Within r2SCAN+rVV10 on rescaled r2SCAN geometries, bromine trapped by the aluminum vacancy in TiAl₃ (No. 139) (lowest-energy Al site, Br coordinated by 4 Ti and 8 Al, vacancy formation energy included, Br referenced to Br₂ gas and Al to the pure element) (remark: not checked against measurements) is found to have a solution energy E_sol excluding zero-point energy of 1.77 eV and an energy of solution corrected for zero-point vibrations using r2SCAN frequencies of 1.79 eV.